Computed values

[LDA] vanadium diphosphide (space group C2/m): reflectivity at 58.4 nm (TDDFT) = 35.5 %, reflectivity at 30.4 nm (TDDFT) = 0.19 %, attenuation length at a wavelength of 58.4 nm from time-dependent DFT = 12.7 nm, attenuation length at a wavelength of 30.4 nm from time-dependent DFT = 41.1 nm